Simulation summary

The Mg-F pair (Mg_{Hf}–F_{O}) in monoclinic hafnium(IV) oxide (charge 0, spin 1/2, on the O site with 3 Hf at a mean 2.08 Å, about C1 symmetry, nucleus: F with 1 Mg at 2.07 Å and 2 Hf at 2.14 to 2.23 Å, part of the defect, 2.72 Å from the atom with the most spin) was studied in HSE06 hybrid DFT (remark: this charge is never the stable one), where its net spin on the atom (in its Voronoi cell) equals 0.002 electrons and its net p spin on the atom (in its PAW sphere) equals 0.002 electrons.